Calculated properties

| compound | system | theory | remark | result |
|---|---|---|---|---|
| amorphous InGaZnO4 | In atom (bonded to 6 O at 2.11 to 2.28 Å), defect-free, quenched sample 5 | r2SCAN with semicore states | such values missed their lab check, which had only other elements; a learned potential made the glass | C_Q (e²qQ/h) of ¹¹⁵In -145 MHz |
| amorphous-phase In₂O₃ | In atom (neighbours O at 2.05, 2.15, 2.15, 2.16 and 2.33 Å; nearest metal In at 3.16 Å; 2.83 Å from the defect) at an O vacancy (charge +2; the missing O was bonded to 3 In; nearest metals In at 2.5 Å, In at 2.7 Å, In at 2.8 Å, In at 2.9 Å and In at 3.6 Å) | LAK on r2SCAN geometries | such values missed their lab check, which had only other elements; a learned potential made the glass | C_Q (e²qQ/h) of ¹¹⁵In 376 MHz; quadrupole asymmetry parameter η 0.50 |
| amorphous indium gallium zinc oxide with an atomic ratio of In:Ga:Zn = 10:1:1 | In atom (bonded to 5 O at 2.04 to 2.22 Å), defect-free, melt-quenched sample 4 | HSE06 on r2SCAN geometries | such values missed their lab check, which had only other elements; a learned potential made the glass; the sign means little, as η is near 1 | C_Q (e²qQ/h) of ¹¹⁵In 148 MHz |
| amorphous In-Ga-Zn oxide (In:Ga:Zn = 4:2:3) | In atom (neighbours O at 2.03, 2.16, 2.28, 2.34 and 2.38 Å; H at 1.87 Å; nearest metal In at 3.17 Å; 1.87 Å from the defect) at interstitial H (charge -1; as H on metal; nearest metals In at 1.9 Å, In at 1.9 Å, Ga at 2.8 Å, Ga at 2.9 Å and In at 3.2 Å) | r2SCAN meta-GGA | such values missed their lab check, which had only other elements; a learned potential made the glass; usually not the lowest form at this charge; the sign means little, as η is near 1 | C_Q (e²qQ/h) of ¹¹⁵In -194 MHz; quadrupole asymmetry parameter η 0.91 |
| In-Ga-O in the amorphous phase (In:Ga at. ratio 3:1) | In atom (neighbours O at 2.02, 2.11, 2.11 and 2.19 Å; nearest metal Ga at 3.07 Å; 2.5 Å from the defect) at an O vacancy (charge +2; the missing O was bonded to 3 In; nearest metals In at 2.3 Å, In at 2.5 Å, In at 2.6 Å, In at 2.6 Å and Ga at 3.5 Å) | HSE06 on r2SCAN geometries | such values missed their lab check, which had only other elements; a learned potential made the glass | C_Q (e²qQ/h) of ¹¹⁵In 252 MHz; quadrupole asymmetry parameter η 0.80 |
| amorphous In-Ga-Zn oxide (In:Ga:Zn = 3:1:2) | In atom (bonded to 6 O; 2.79 Å from the defect) at an O vacancy holding one H (charge -1; as H on metal; the missing O was bonded to 3 In and 1 Zn; nearest metals In at 1.7 Å, In at 2.1 Å, In at 2.5 Å, In at 2.7 Å and Zn at 3.7 Å) | HSE06 on r2SCAN geometries | such values missed their lab check, which had only other elements; a learned potential made the glass; it may ionize in a larger cell; metals trap two of the electrons, and in HSE06 such forms are almost never as stable as charge +1 | C_Q (e²qQ/h) of ¹¹⁵In -183 MHz |
| amorphous indium gallium zinc oxide with an atomic ratio of In:Ga:Zn = 5:1:6 | In atom (bonded to 5 O; 3.15 Å from the defect) at interstitial H (charge -1; as a hydroxyl; nearest metals Zn at 2.4 Å, Zn at 2.5 Å, In at 2.6 Å, In at 2.6 Å and In at 3.1 Å) | LAK on r2SCAN geometries | such values missed their lab check, which had only other elements; a learned potential made the glass; it may ionize in a larger cell; metals trap two of the electrons, and in HSE06 such forms are almost never as stable as charge +1; includes a lasting rearrangement of the glass; the sign means little, as η is near 1 | C_Q (e²qQ/h) of ¹¹⁵In -130 MHz |
| amorphous indium gallium zinc oxide with an atomic ratio of In:Ga:Zn = 1:1:2 | In atom (bonded to 6 O; 2.85 Å from the defect) at interstitial H (charge -1; as a hydroxyl; nearest metals Zn at 2.6 Å, Zn at 2.6 Å, Ga at 2.6 Å, Ga at 2.6 Å and In at 2.9 Å) | LAK on r2SCAN geometries | such values missed their lab check, which had only other elements; a learned potential made the glass; metals trap two of the electrons, and in HSE06 such forms are almost never as stable as charge +1; includes a lasting rearrangement of the glass; the sign means little, as η is near 1 | C_Q (e²qQ/h) of ¹¹⁵In 160 MHz |
| amorphous indium gallium zinc oxide with an atomic ratio of In:Ga:Zn = 2:2:1 | In atom (bonded to 6 O; 2.63 Å from the defect) at interstitial H (charge -1; as a hydroxyl; nearest metals Zn at 2.5 Å, In at 2.6 Å, In at 2.6 Å, Zn at 2.9 Å and Ga at 3.0 Å) | r2SCAN meta-GGA | such values missed their lab check, which had only other elements; a learned potential made the glass; metals trap two of the electrons, and in HSE06 such forms are almost never as stable as charge +1; includes a lasting rearrangement of the glass | C_Q (e²qQ/h) of ¹¹⁵In -170 MHz; quadrupole asymmetry parameter η 0.46 |
| amorphous indium gallium zinc oxide with an atomic ratio of In:Ga:Zn = 2:1:2 | In atom (bonded to 5 O; 3.99 Å from the defect) at an O vacancy (charge +2; the missing O was bonded to 3 In; nearest metals In at 2.2 Å, In at 2.9 Å, In at 3.0 Å, Zn at 3.1 Å and Ga at 3.6 Å) | LAK on r2SCAN geometries | such values missed their lab check, which had only other elements; a learned potential made the glass | C_Q (e²qQ/h) of ¹¹⁵In -329 MHz |
| amorphous In-Zn oxide (In:Zn = 5:1) | In atom (bonded to 5 O; to 6 O without the defect; 2.76 Å from the defect) at an O vacancy holding one H (charge +1; as H on metal; the missing O was bonded to 4 In and 1 Zn; nearest metals Zn at 1.9 Å, In at 2.4 Å, In at 2.6 Å, In at 2.8 Å and In at 2.8 Å) | LAK on r2SCAN geometries | such values missed their lab check, which had only other elements; a learned potential made the glass | C_Q (e²qQ/h) of ¹¹⁵In 216 MHz |
| amorphous indium gallium zinc oxide with an atomic ratio of In:Ga:Zn = 4:1:1 | In atom (with a share of the trapped electrons; neighbours O at 2.16, 2.23, 2.37 and 2.38 Å; nearest metal In at 2.97 Å; 3.39 Å from the defect) at interstitial H (charge -1; as a hydroxyl; nearest metals In at 2.4 Å, Zn at 2.6 Å, In at 2.8 Å, In at 2.8 Å and In at 3.1 Å) | LAK on r2SCAN geometries | such values missed their lab check, which had only other elements; a learned potential made the glass; metals trap two of the electrons, and in HSE06 such forms are almost never as stable as charge +1; includes a lasting rearrangement of the glass; the sign means little, as η is near 1 | C_Q (e²qQ/h) of ¹¹⁵In -238 MHz; quadrupole asymmetry parameter η 0.93 |
| amorphous In-Ga-Zn oxide (In:Ga:Zn = 2:1:1) | In atom (bonded to 6 O at 2.08 to 2.26 Å), defect-free, quenched sample 2 | r2SCAN with semicore states | such values missed their lab check, which had only other elements; a learned potential made the glass | C_Q (e²qQ/h) of ¹¹⁵In 192 MHz |
| amorphous In-Ga-Zn oxide (In:Ga:Zn = 5:1:3) | In atom (bonded to 5 O; 3.86 Å from the defect) at an O vacancy holding one H (charge -1; as H on metal; the missing O was bonded to 1 Ga and 2 Zn; nearest metals Zn at 2.0 Å, Zn at 2.0 Å, Ga at 2.1 Å, In at 2.6 Å and Ga at 3.3 Å) | LAK on r2SCAN geometries | such values missed their lab check, which had only other elements; a learned potential made the glass; metals trap two of the electrons, and in HSE06 such forms are almost never as stable as charge +1 | C_Q (e²qQ/h) of ¹¹⁵In -155 MHz |
| In-Ga-O in the amorphous phase (In:Ga at. ratio 1:1) | In atom (bonded to 5 O; to 6 O without the defect; 3.77 Å from the defect) at an O vacancy (charge +2; the missing O was bonded to 1 In and 2 Ga; nearest metals In at 2.1 Å, Ga at 2.2 Å, Ga at 2.3 Å, Ga at 2.7 Å and Ga at 3.2 Å) | LAK on r2SCAN geometries | such values missed their lab check, which had only other elements; a learned potential made the glass; includes a lasting rearrangement of the glass | C_Q (e²qQ/h) of ¹¹⁵In -169 MHz |